Calculated properties

## hydroxylated hexagonal La2O3(0001), with 10.0 OH per nm², surface O atom (bonded to 2 La, and to Hf of the adsorbate; 0.2 Å below the adsorbate-free surface's top heavy atom) beside the adsorbed product of the step O-Hf(NMe2)3* + H2O → O-Hf(NMe2)2(OH)* + HNMe2 (earlier: Hf(NMe2)4 binds at O-H and loses NMe2 as HNMe2), coverage 0.83 per nm²
r²SCAN on r²SCAN+rVV10 geometries results
remark: one of several forms of this termination; the surface is metastable, as it has a lower form; the product may have lower forms; a little less sure, as it converged slowly
q$_{Bader}$(O) with the core hole (hole charge included): -0.80 e

## Co_4 cluster supported on a MoTe$_2$ monolayer, minimum-energy surface-parallel geometry
r²SCAN+rVV10 results
remark: the flat form isn't level
d$_{min}$(Co-Co) in the cluster: 2.28 Å
shortest bond length to surface Te: 2.42 Å
net Bader charge of the cluster: 0.40 e
sum of the Hirshfeld spin moments of the cluster atoms: 7.9 μ_B
cluster–substrate binding energy excluding the relaxation of the detached cluster (positive = bound): 2.97 eV

## hydroxylated ($\bar{1}$11) face of monoclinic-phase HfO$_2$ with singly coordinated OH at 2.3 nm⁻² and bridging OH at 2.3 nm⁻², band of the C-C stretch of CH bonded to two C and Ru (mixed with the bend of CH bonded to two C and Ru; 3 modes per cell) at the reacting site after the step O-H* + Ru(EtCp)(dmpd) → O-Ru(EtCp)* + Hdmpd (dmpd = 2,4-dimethylpentadienyl), 1.3 nm² supercell
PBEsol results
remark: the product may have lower forms
d$_{avg}$ of the bonds involved in the stretching mode: 1.438 Å

## freestanding (100)-oriented cubic fluorite CeO$_2$ (Fm-3m) film 6 cation layers thick, adsorbate density 1 HF/29 Å² on each face
r²SCAN+rVV10 results
remark: not checked against measurements; sensitive to the arrangement of H; the k-mesh can miss a band edge
E$_{vac}$ − E$_{CBM}$(bulk) averaged over both faces: 5.44 eV

## amorphous SiO$_2$ with an OH coverage of 4.1 nm⁻², etch step (*O)2Si(OH)2 + HF(g) + NH3(g) → (*O)SiF(OH)2 + *OH + NH3(g) (HF breaking the Si-O back bond, with NH3 as the proton's relay), 1.45 nm² cell, Si site starting with 1.60, 1.63, 1.64 and 1.64 Å bonds to O
r²SCAN+rVV10 results
remark: not checked against measurements; one patch of a glass that a learned potential made; one site of one small amorphous model; the surface is metastable, as it has a lower form
ΔE$_{rxn}$ (separated reactants → separated products): -0.58 eV
most favorable ΔE$_r$ among the sites examined, with reactants and products both at infinite separation: -0.83 eV
reaction energy from the separated reactants to the adsorbed products, before desorption: -1.32 eV

## clean MgO(100), N atom (bonded to C and W) of intact adsorbed W(NtBu)2(NMe2)2, surface concentration Γ = 0.57 nm⁻²
r²SCAN+rVV10 results
N–C bond length: 1.44 Å
N–W bond length: 1.77 Å
height along the surface normal, measured from the adsorbate-free slab's topmost heavy atom: 4.3 Å

## bare Rh(111), ordered monolayer of the carboxylic acid C5H10O2 (R-COOH → RCOO* + ½ H2, R = butyl), 4.6 molecules per nm², 2 per cell
r²SCAN+rVV10 on rev-vdW-DF2 geometries results
remark: this kind of calculation missed its lab check; such changes were mostly too negative
work function shift ΔΦ on coating: -1.59 eV

## zirconium diboride (ZrB$_2$) [P6/mmm], AlB$_2$-type phase, stretched in the [2$\bar{1}$$\bar{1}$0] direction under uniaxial stress conditions
RPBE results
remark: the same calculation in r2SCAN missed its lab check; in r2SCAN an instability sets in before the peak
theoretical tensile strength, taken at the first true-stress peak: 56.1 GPa

## Zr-site co-substituted BaZrO$_3$ perovskite (1 Y + 1 Nb, 8-f.u. cell), most stable ordering identified (P4/m), optimized at zero stress
r²SCAN+rVV10 results
remark: not checked against measurements
average Y bond length: 2.210 Å
minimum Y bond distance d$_{min}$: 2.190 Å
effective number of nearest neighbors around Y: 6
maximum Y displacement from the ideal position: 0.00 Å
maximum O displacement from the ideal position: 0.30 Å

## HCOOH on Cp-precovered Ir(211) (1.6 Cp/nm²), 1.82 nm² surface supercell
r²SCAN+rVV10//rev-vdW-DF2 results
remark: the same calculation in rev-vdW-DF2 missed its lab check on clean surfaces
adsorption energy (negative values indicate binding): -1.29 eV

## clean Cu(111), one impact of a neutral 5 eV O atom, normal incidence, impact parameters 0.71 and 1.90 Å to two top-layer Cu atoms, slab at 0 K, depth measured from the topmost host atom, positive inward
r²SCAN molecular dynamics results
remark: one trajectory, not a mean
shortest projectile–atom distance in the 1.2 fs snapshot: 2.90 Å
shortest projectile–atom distance in the 9 fs snapshot: 2.28 Å
shortest projectile–atom distance in the 15.8 fs snapshot: 1.67 Å
shortest projectile–atom distance in the 22.2 fs snapshot: 1.32 Å
shortest projectile–atom distance in the 24.7 fs snapshot: 1.44 Å
shortest projectile–atom distance in the 32.5 fs snapshot: 1.66 Å

## clean W(110), C atom (in C4H10AlO; bonded to H, O and 2 C) of the adsorbed product of the step AlMe2(OiPr) → AlMe(OiPr)* + Me*, surface concentration Γ = 0.88 nm⁻²
r²SCAN+rVV10 results
remark: the product may have lower forms
C–H bond length: 1.11 Å
C–O bond length: 1.44 Å
C–C bond length: 1.51 Å
height along the surface normal, measured from the adsorbate-free slab's topmost heavy atom: 3.0 Å

## bixbyite indium oxide [Ia$\bar{3}$], complex formed by a F interstitial and a Ga dopant on an In site ($\mathrm{F_{i}}$–$\mathrm{Ga_{In}}$), charge 0, spin 1/2, on the In site with 6 O at a mean 2.18 Å, about C1 symmetry, nucleus: O with 1 Ga at 2.12 Å and 3 In at 2.16 to 2.21 Å, 2.49 Å from the atom with the most spin
DD-PBE0 on HSE06 geometries results
¹⁷O A$_{iso}$: -23.5 MHz
A$_{dip}$(¹⁷O) (A∥ = A$_{iso}$ + 2A_dip): -17.9 MHz
¹⁷O quadrupole coupling constant: -0.86 MHz
spin-up minus spin-down electron count in the atom's Voronoi cell: 0.103 electrons

## a shorted capacitor of wurtzite Al0.67Sc0.33N (0001) between Pt(111) electrodes, 8 cation planes thick, ordered alloy with zigzag chains of the rarer cation, fcc Pt strained to fit the film, abrupt single-domain model, with W in place of the metal of the electrode's first plane at its top interface, polarized toward the top interface
LDA on r²SCAN+rVV10 geometries results
remark: the same calculation in HSE06 missed its lab check; an electrode reconstructed
electron barrier height for polarization directed away from the interface: 1.47 eV
electron barrier Φ$_e$ at the interface with positive bound polarization charge: 1.20 eV
depth of the valence-band maximum below the electrode Fermi level (P away from the interface): 1.24 eV
hole Schottky barrier height with polarization pointing toward the interface: 1.51 eV

## the aqueous cleavage of the Si-Ge bond of SiH(OH)2-GeH3 (a cluster model of SiGe) by F⁻ with NH4⁺, 3 further explicit waters, etchant at 1 mol/L, its parts already together, associative path
r²SCAN-D4/SMD//B3LYP-D4 results
remark: this method missed its lab check
ΔG(separated reactants → product complex) at 25 °C: -81.4 kJ mol⁻¹

## zinc selenide (ZnSe), Al dopant on a Zn site ($\mathrm{Al_{Zn}}$), defects of charge +1, ignoring scattering from mobile carriers
PBEsol (partly with r²SCAN force constants) + T-matrix and Boltzmann transport results
remark: the same calculation in r2SCAN missed its lab check on dopants that give free carriers; the defect's scattering is probably a little low
lattice thermal conductivity κ$_L$ (300 K, 1e17 defects/cm³): 18.2 W m-1 K-1
k$_L$ (300 K, defect conc. 1e18 cm⁻³): 18.1 W m-1 K-1
κ$_{ph}$ (T = 300 K, n$_{def}$ = 1 × 10¹⁹ cm⁻³): 17.9 W m-1 K-1
lattice heat conductivity for 1 × 10²⁰ defects per cubic centimetre at room temperature: 16.4 W m-1 K-1
phononic thermal conductivity at room temperature with 1 × 10²¹ defects per cubic centimetre: 11.3 W m-1 K-1

## the reaction NiCp(NO)* → Ni(NO)* + (Cp)* on Ni/Si-terminated NiSi(111) precovered with 5.2 Cl per nm², 1.16 nm² cell
rev-vdW-DF2 results
remark: this method missed its lab check on clean surfaces' barriers; the layer rearranges into a higher form than its reference, and a lower one may exist; the saddle has no imaginary mode on a rigid slab; the surface itself rearranges; the search may have missed a lower arrangement of the layer; a lower path may have been missed; DFT didn't follow the whole path
E$_a$ from the adsorbed reactant: 2.00 eV

## clean NiAl(110) surface, ordered monolayer of the alkyne C8H6 (R-C≡CH → RCC* + ½ H2, R = phenyl), areal density 3.46 nm⁻², 2-molecule supercell
optB88-vdW on rev-vdW-DF2 geometries results
remark: this kind of calculation missed its lab check; such changes were mostly too negative; noisy by about 0.05 eV
work function shift ΔΦ on coating: -1.50 eV

## monoclinic zirconia [P2$_1$/c], complex formed by a missing O atom and a Ta dopant on a Zr site ($\mathrm{v_{O}}$–$\mathrm{Ta_{Zr}}$), charge 0, spin 1/2, on the O site with 4 Zr at a mean 2.21 Å, about C1 symmetry, nucleus: O with 1 Ta at 2.04 Å and 2 Zr at 2.07 to 2.15 Å, 2.04 Å from the atom with the most spin
r²SCAN on HSE06 geometries results
remark: in a test radical the isotropic part was over 25% off the all-electron value
¹⁷O A$_{iso}$: -4.29 MHz
A$_{dip}$(¹⁷O) (A∥ = A$_{iso}$ + 2A_dip): -4.18 MHz

## amorphous In-Zn oxide (In:Zn = 1:3), In atom (bonded to 5 O at 2.10 to 2.19 Å), defect-free, quenched sample 6
LAK on r²SCAN geometries results
remark: such values missed their lab check, which had only other elements; a learned potential made the glass
C_Q (e²qQ/h) of ¹¹⁵In: 145 MHz

## the reaction Al(N(CH3)3)* → Al* + N(CH3)3* on Al/Ru-terminated RuAl(110)
RPBE//rev-vdW-DF2 results
remark: this method puts whole depositions too far uphill
reaction energy for separately adsorbed reactants and products: 0.55 eV

## bare amorphous InGaZnO4, etch step NF3(g) → F (on 2 Zn) + NF2 (on 1 O) (NF3 breaking its N-F bond), 1.16 nm² cell
transition-state theory on RPBE//r²SCAN+rVV10 results
remark: not checked against measurements; one patch of a glass that a learned potential made
log10(r/s⁻¹) for barrier crossing per vacant site from the gas at 1 Torr and 25 °C: -5.2
log10(r/s⁻¹) for barrier crossing per vacant site from the gas at 1 Torr and 250 °C: -2.2
log10(r/s⁻¹) for barrier crossing per vacant site from the gas at 1 Torr and 600 °C: -0.4

## H-terminated Ge(111) (one H per surface Ge atom), etch step F2(g) → F (on a further Ge) + F (on the site's neighbour Ge and the site's own Ge), with the surface's Ge-Ge (the named bond) parted (the first reaction of F2 near the Ge-Ge back bond of (*Ge)2GeF2; once the site has reacted with 1 HF), 1.25 nm² supercell
RPBE//r²SCAN+rVV10 results
remark: not checked against measurements
adsorption energy of the pre-reaction complex (negative if exothermic): 0.04 eV
E(product) − E(separated reactants): -3.80 eV

## ordered Hf$_{0.5}$Zr$_{0.5}$O$_2$ [P2$_1$], Mn dopant on a Hf site ($\mathrm{Mn_{Hf}}$), alloy with ordered site occupancies
DD-RSH-CAM results
remark: a charge may not be stable; the carriers may be the host's own; this method missed its lab check
lower end of the stable charge-state range: -3 e

## gallium phosphide (GaP), complex formed by a missing Ga atom and an Y dopant on a Ga site ($\mathrm{v_{Ga}}$–$\mathrm{Y_{Ga}}$), most stable configuration on the diffusion path
HSE06 results
remark: not checked against measurements
Ω$_{rel}$ for q = -3 with E$_F$ at the valence-band maximum: 2.6 Å3
charge-state -3 relaxation volume, Fermi level pinned to the conduction band edge: 12.2 Å3

## amorphous phase of Ta$_2$O$_5$, one triplet O2 molecule, lowest-energy interstitial site of one cell, centre 3.24 Å from the nearest pristine host atom, shortest nonbonded contact O···O 2.95 Å
PBE0-D3(BJ) on r²SCAN+rVV10 geometries results
remark: not checked against measurements; a learned potential made the glass; the search can miss sites where the gas takes an electron or reacts
dissolution energy (referenced to the free gas, negative if favorable): -0.26 eV

## alpha-quartz GeO2 [P3121], Al on Ge's site next to Si on Ge's site, charge 0, spin 1/2, about C1 symmetry, nucleus: Ge with 4 O at 1.72 to 1.75 Å, 3.96 Å from the atom with the most spin
DD-PBE0 on HSE06 geometries results
remark: HSE06, which gave the structure, may spread the hole too far
nuclear quadrupole coupling constant C$_Q$ of ⁷³Ge: 19.1 MHz
spin-up minus spin-down electron count in the atom's Voronoi cell: -0.001 electrons

## W_Ga near the a-HfO$_2$/a-InGa$_3$Zn$_2$O$_8$ interface, 0.9 Å from interface 2 in a-InGa$_3$Zn$_2$O$_8$, coordinated by 4 O
HSE06 results
remark: one site in one model; one charge is only metastable; the glass itself may hold the carrier; includes a wider rearrangement of the stack; includes rebonding
unrelaxed trap level (+1 → +2, initial-state geometry) above the valence band top of amorphous InGa$_3$Zn$_2$O$_8$: 1.36 eV
Franck-Condon relaxation energy in charge state +2 after the vertical transition from +1: 2.29 eV
configuration coordinate displacement ΔQ for the +2/+1 transition: 17.5 amu^½ Å

## wurtzite cadmium sulfide [P6$_3$mc], Er dopant on a Cd site ($\mathrm{Er_{Cd}}$)
DD-RSH-CAM results
remark: this method missed its lab check
upper limit of the stable charge-state range: 1 e
lower end of the stable charge-state range: 0.00 e

## gas-phase reaction Ga(triaz) → Ga + triaz, triaz: 1,3-diisopropyltriazenido
a collision-limit estimate on CCSD(T)//PBE0-D3(BJ) results
remark: not checked against measurements; the program warned about an electronic state
upper limit of log10 k∞ (k∞ in s⁻¹) at 200 °C: -20.5
upper limit of log10 k∞ (k∞ in s⁻¹) at 300 °C: -13.9
upper limit of log10 k∞ (k∞ in s⁻¹) at 400 °C: -9.3

## antipolar Pbca-ZrO$_2$ with 6.25% of the host cations replaced by neodymium and 1.56% of the oxygen sites left vacant to compensate, +2% biaxial strain relative to the polar phase's (111) plane, lowest-energy orientation for this phase, one Zr$_{30}$Nd$_2$O$_{63}$ SQS cell
r²SCAN results
remark: not checked against measurements
relative energy with respect to the ferroelectric Pca2_1 film: -0.7 meV per formula unit

## Ni at the coincidence-lattice interface between Rh(111) and Si-terminated 3C-SiC(111), 1 solute per 0.75 nm², 4:3 surface unit cell match, twist angle 30°, SiC strain 0.7% and 0.7%
r²SCAN results
remark: not checked against measurements; an idealized interface, with no sites tried inside the SiC; the conductor would break within itself first
E$_{seg}$^FS, solute from a bulk substitutional site in Rh to the Rh fracture surface (negative = binding): -0.22 eV